DFT results

[DFT-r2SCAN] tetragonal MoNTi (100) surface (space group P4/nmm), 6.1 Å thin film: mean nearest-neighbour distance = 2.015 angstrom, vertical distance between the film's topmost and bottommost nuclei = 4.489 angstrom, minimum interatomic distance = 1.923 angstrom
[WC] tetragonal AgAl4Cu3La2 (space group P-4m2), La(Al)× center (site 1 of 3), 30-atom supercell: electronic density of states near the Fermi level (within about 0.4 eV) = 0.628 states/eV per atom
[DFT-r2SCAN] TiRuAgAl (space group I-4m2), (100) surface, 5.6 Å film: electronic density of states near the Fermi level (within about 0.2 eV) = 0.717 states/eV per atom
[optPBE-vdW] monoclinic IrO4Sc (001) surface (space group P21/c), 3.5 Å thin film: VBM depth below vacuum = 6.21 eV
[PBEsol+SOC] tetragonal Fe2ScV (110) surface (space group P4/mmm), 6.2 Å thin film (remark: doubtful): electronic density of states near the Fermi level (within about 0.2 eV) = 1.205 states/eV per atom, largest atomic spin magnetic moment = 1.661 Bohr magnetons, largest magnitude of the atomic orbital moment μL = 0.071 Bohr magnetons
[DFT-HSE06] Nb2Co7 (space group C2/m), (001) surface, 11.7 Å film (remark: doubtful: the cells may be in different spin or electronic states, so their differences needn't come from the stated change): electronic density of states near the Fermi level (within about 0.2 eV) = 0.368 states/eV per atom, spin polarisation in the vicinity of the Fermi level = 3.49 %
[DFT-HSE06] triclinic As2In7P5 (space group P1), Vac(P)× center (site 1 of 5), 28-atom cell, μi = μi(pure element) (remark: doubtful: it includes the strain energy of another functional's geometry): formation energy E_f = 3.04 eV
[HSE12s] AgPtY, (010)-oriented slab, thickness t ≈ 14 Å (ordered-cell indices): electronic density of states near the Fermi level (within about 0.2 eV) = 0.402 states/eV per atom